First-principles data

Compound	Space group	Case	Functional	Remark	Result
sodium chromium iodide (Na3CrI6)	P-31c, #163	-	PBEsol	doubtful	hole mass (harmonic mean over directions) 2.402 m_e
M'-LuTaO4	-	+2% (100) biaxial strain, out-of-plane dimension fixed	r²SCAN	-	hole mass (harmonic mean over directions) 1.422 m_e; energy relative to the unstrained cell 7.920 meV/atom; mean in-plane stress, positive in tension 5.169 GPa
Cs3Rb2CuBiSb	R3m, #160	-	revTPSS	doubtful	hole mass (harmonic mean over directions) 1.107 m_e
Sn2Mg2SSe3	P3m1, #156	in the Pb2Mg2SSe3 lattice	r²SCAN	-	hole mass (harmonic mean over directions) 0.601 m_e